LAK on r2SCAN geometries predicts that InGaZnO4 (space group R3m) with 6.25% La substitution on the Zn sublattice (7.7×10²⁰ cm⁻³) (crystal with Ga and Zn in separate layers, periodic array of neutral dopants, at the undoped r2SCAN lattice, no spin-orbit coupling) (remark: the same calculation in HSE06 missed its lab check) has a calculated bandgap shift of the undoped host with the same number of added electrons and a uniform compensating background of 0.010 eV, an increase in the optical gap ΔEg,opt (undoped host, equal electron density in jellium) of 0.990 eV, a conductivity effective mass of the undoped host with an equal electron concentration in jellium of 0.393 m_0 and an unscreened plasma frequency of the undoped host with the same number of electrons in a jellium background of 1.64 eV.
HSE06 on r2SCAN geometries predicts that BP (F-43m) with C on 6.25% of the B sites (2.7×10²¹ cm⁻³) (periodic array of neutral dopants, at the undoped r2SCAN lattice, no spin-orbit coupling) (remark: this method missed its lab check) has a calculated bandgap shift of the undoped host with the same number of added electrons and a uniform compensating background of -0.070 eV, a conductivity effective mass of the undoped host with an equal electron concentration in jellium of 0.426 m_0 and an unscreened plasma frequency of the undoped host with the same number of electrons in a jellium background of 2.95 eV.
LAK on r2SCAN geometries predicts that Cl-doped MgZnO2 (Pmc2₁) with 1.56% of the O sites replaced by Cl (6.6×10²⁰ cm⁻³) (ordered alloy, periodic array of neutral dopants, site beside 2 Mg and 2 Zn, at the undoped r2SCAN lattice, site symmetry m, no spin-orbit coupling) (remark: the same calculation in HSE06 missed its lab check; another form is close in energy, and other methods may prefer it) has a calculated bandgap shift of the undoped host with the same number of added electrons and a uniform compensating background of -0.004 eV, an increase in the optical gap ΔEg,opt (undoped host, equal electron density in jellium) of 0.742 eV, a conductivity effective mass of the undoped host with an equal electron concentration in jellium of 0.440 m_0 and an unscreened plasma frequency of the undoped host with the same number of electrons in a jellium background of 1.44 eV.
TASK on r2SCAN+rVV10 geometries gives Te-site-doped 2H-MoTe2 (P63/mmc) with an atomic ratio I/(Te + I) of 2.08% (5.4×10²⁰ cm⁻³) (bulk layered crystal, periodic array of neutral dopants, at the undoped r2SCAN+rVV10 lattice, no spin-orbit coupling) (remark: the same calculation in HSE06 missed its lab check) a calculated bandgap shift of the undoped host with the same number of added electrons and a uniform compensating background of -0.008 eV.